DFT results

Task: estimate the DFT-PBEsol result for MgScAlHfO6 in R3.
Answer: hole mass (harmonic mean over directions) 1.505 m_e, shear modulus (Hill average) 90.79 GPa, Young's modulus (Hill average) 234.2 GPa, elastic constant C11 339.8 GPa and elastic constant C12 149.8 GPa